{"compound": "Li2PbGeS4", "space_group": "I-42m", "method": "GGA-PBEsol", "cell volume per atom [A^3/atom]": 20.3}